Calculated properties

| Compound | Symmetry | Case | Method | Formation energy before relaxation [eV] | ΔM_net [μB] |
|---|---|---|---|---|---|
| K2Mn2C12O12·2H2O | P21/c, no. 14 | V_H^0, site 4e at 0.42 0.25 0.52, H-rich | r2SCAN+rVV10 | 2.46 | 1 |